hexagonal ordered Zr<sub>0.5</sub>Hf<sub>0.5</sub>C in #187
functional: SCAN
remark: doubtful: it includes the strain energy of another functional's geometry
formation energy: -0.87 eV per atom

InBNAs in R3m
functional: DFT-PBEsol
formation energy: -0.13 eV per atom

orthorhombic TiNbCN in #25
functional: DFT-r2SCAN
formation energy: -0.82 eV per atom

TiW3Al2C2 in P3m1
functional: PET-OMat-S (machine-learned potential)
formation energy: -0.26 eV per atom

trigonal TaVC<sub>2</sub> in #164
functional: LDA+SOC
formation energy: -0.21 eV per atom

hexagonal VTa<sub>3</sub>N<sub>4</sub> in #187
functional: DFT-r2SCAN
formation energy: -1.30 eV per atom

trigonal TaWN in #156
functional: DFT-r2SCAN
formation energy: -0.37 eV per atom

hexagonal LaYRu<sub>6</sub>B<sub>4</sub> in #191
functional: DFT (LDA)
formation energy: -0.41 eV per atom